DFT results

Compound & Symmetry & System & Method & Remark & Result \\
\hline
SnTiPbBaO₆ & Pmmm & - & HSE06 hybrid DFT & - & avg. distance from Pb to its 12 NNs 2.841 Å \\
ZnNi₅Pt₆ & Immm & (001) surface plane, film thickness 11.4 Å & r2SCAN meta-GGA & doubtful & workfunction 5.18 eV \\
cubic BZO & - & Ca at the Ba position (Ca(Ba)), 1/7 substitution & revTPSS & doubtful: it includes the strain energy of another functional's geometry & substitution energy E_sub 0.85 eV \\
Co₆Ti₇ & R3̄m & (101̄1) surface plane, film thickness 12.5 Å & HSE06 hybrid DFT & - & calculated VBM–CBM gap 0.00 eV \\
HgZn3S3Te & P3m1 & Se substituting for S (next to 3 Hg and 1 Zn), 1 in 12 & r2SCAN+D3(BJ) & - & substitution energy E_sub 0.29 eV \\
TiZr₂O₆ & P4₂/mnm & (101) surface plane, film thickness 8.5 Å & OFR2 & - & calculated VBM–CBM gap 3.92 eV \\
Al₂AsSb & R3̄m & Sn at the Sb position (Sn(Sb)), 1/13 substitution & MS1 & - & density of states within about 0.4 eV of the Fermi energy 0.335 states/eV per atom \\
SnAg₄Sb & P4/mmm & (110) surface plane, film thickness 5.2 Å & r2SCAN meta-GGA & - & average nearest-neighbour interatomic distance 2.841 Å; slab thickness between the outermost nuclei 3.138 Å; smallest interatomic separation 2.803 Å \\
AgPt₂Se₄ & I4₁/amd & S at the Se position (S(Se)), 1/16 substitution & HSE06 hybrid DFT & - & density of states within about 0.4 eV of the Fermi energy 0.415 states/eV per atom \\
Ni₆Fe & R3̄ & (112̄0) surface plane, film thickness 9.8 Å & r2SCAN meta-GGA & - & magnetic moment per atom 1.07 μB per atom \\
RuBaPF & P4/nmm & (100) surface plane, film thickness 10.2 Å & r2SCAN meta-GGA & - & density of states within about 0.2 eV of the Fermi energy 0.242 states/eV per atom \\
Sn₃Zr₂S₅Se₅ & P3m1 & As at the Se position (As(Se)) (site 5 of 5), 1/15 substitution & DFT-LDA & - & calculated energy of the lowest unoccupied state relative to the highest occupied state 0.000 eV \\
Ag₃Pt & Pm3̄m & Fe at the Ag position (Fe(Ag)), 4.17% Fe doping & HSE06 hybrid DFT & - & density of states within about 0.4 eV of the Fermi energy 0.217 states/eV per atom; near-E_F spin polarization -3.79 %; total spin magnetic moment of the cell 3.882 Bohr magnetons; max. atomic spin moment m_s 3.639 Bohr magnetons \\
Hägg carbide chi-Fe₅C₂ & - & (001) surface plane, film thickness 4.9 Å & PBEsol+DMFT & - & maximum dynamically screened moment of a d shell in the paramagnetic state 2.327 Bohr magnetons; maximum instantaneous local moment of a d shell 2.645 Bohr magnetons \\
tin arsenide & - & (101̄0)-oriented film, ~10 Å thick & HSE06 hybrid DFT & doubtful & density of states within about 0.2 eV of the Fermi energy 0.344 states/eV per atom \\
Ni₄Co₄Ti₃Sc & Cm & - & GGA-PBEsol & - & density of states within about 0.4 eV of the Fermi energy 1.241 states/eV per atom; near-E_F spin polarization -6.51 %; max. atomic spin moment m_s 0.325 Bohr magnetons; mixing enthalpy with respect to R3m ScTi₃Co₈ and R3m ScTi₃Ni₈ 14.97 meV per atom \\